Formula  Symmetry  Method  Result
TiTaOs2  Cmmm  PBE  ΔEf -0.49 eV per atom
Fe2Ni3Pt3  Pmmm, #47  r2SCAN  net spin moment 1.30 μB/atom
La4Bi4O3S8F  I-42m, #121  r2SCAN+rVV10  net spin moment 0.00 μB/atom
K2BeSiS4  C2, #5  HSE06  theoretical band-gap energy 4.30 eV